Calculated properties

BaMn2N2 (I-4m2) by r2SCAN meta-GGA -> largest atomic moment 3.05 μB, magnetisation 0.00 T, size of the spin polarisation at Fermi level 0.0 %, lead of parallel spins over the best other order -114 meV per magnetic atom